Formula	Symmetry	Method	Formation energy [eV/atom]
hexagonal HfNiAl	P-62c	r2SCAN	-0.67